Simulation summary

Formula & Space group & System & Theory & Result \\
\hline
monoclinic W$_{2}$SeTe$_{3}$ & Pm, no. 6 & As at the Te position ($\mathrm{As_{Te}}$) (site 1 of 6), 1/12 substitution & rev-vdW-DF2 & density of states N(E) averaged over approximately E$_{F}$ ± 0.4 eV 0.315 states/eV per atom \\
MoN & P63/mmc & (10-10) surface, 7.4 Å film & BLYP & density of states N(E) averaged over approximately E$_{F}$ ± 0.2 eV 0.608 states/eV per atom \\
(11$\bar{2}$0)-oriented rhombohedral yttrium orthoaluminate surface & R$\bar{3}$c, no. 167 & t$_{film}$ = 10.6 Å & RPBE & valence band maximum below the vacuum level 6.2 eV \\
monoclinic Sb$_{3}$GaSeS$_{3}$Te$_{2}$ & Cm, no. 8 & - & r2SCAN+D3(BJ) & crystallographic density D$_{x}$ 5.372 g/cm^3; average distance from each atom to its closest neighbor 2.623 Å; a 18.80 Å; length of lattice vector b 3.941 Å; length of lattice vector c 7.266 Å; lattice angle β of the conventional cell 96.35 deg \\